DFT results

## GeSi<sub>2</sub> [#164], ε<sub>biax</sub> = -2% in the (0001) plane
GGA-PBEsol results
remark: doubtful: the gap is so narrow that the bands may be inverted
m<sub>h</sub>* (harmonic average over directions): 0.181 m_0